Ni$_{2}$P (dinickel phosphide) (P$\bar{6}$2m) / r2SCAN meta-GGA / net magnetization: 0.00 μB/atom
ScCoNi (Imma) / r2SCAN meta-GGA / net magnetization: 0.36 μB/atom
CaYSi$_{2}$Te$_{6}$ (P$\bar{1}$) / r²SCAN+rVV10 / net magnetization: 0.00 μB/atom
3R-tungsten disulfide / vdW-DF3-opt2 / net magnetization: 0.00 μB/atom